According to MACE-MPA-0 (machine-learned potential), RhCo2NiAl4 intermetallic in P4/mmm has an atomic volume of 12.2 Å³/atom.